Σ29 (730)[001] symmetric tilt grain boundary in diamond-cubic Si by DFT (PBEsol) (remark: from thin grains and few k-points, so it can be tenths of an eV off) => highest filled level measured from the bulk valence band maximum -0.11 eV, lowest empty level referenced to the bulk CBM 0.14 eV
the Σ11 (77-1)/(-5-57)[1-10] asymmetric tilt grain boundary in diamond-cubic C by r2SCAN meta-GGA (remark: from thin grains and few k-points, so it can be tenths of an eV off; the two grains' band edges are offset, which narrows the gap; a lower structure may exist) => highest filled level measured from the bulk valence band maximum -0.31 eV, lowest empty level referenced to the bulk CBM -0.36 eV
(301)/[010] symmetric tilt GB of rutile SnO₂ by r2SCAN meta-GGA (remark: from thin grains and few k-points, so it can be tenths of an eV off) => highest filled level measured from the bulk valence band maximum -0.05 eV, lowest empty level referenced to the bulk CBM 0.02 eV
Σ5 (430)/(100)[001] asymmetric tilt grain boundary in rock-salt MgO by r2SCAN meta-GGA (remark: from thin grains and few k-points, so it can be tenths of an eV off; the two grains' band edges are offset, which narrows the gap) => highest filled level measured from the bulk valence band maximum 0.00 eV, lowest empty level referenced to the bulk CBM -1.51 eV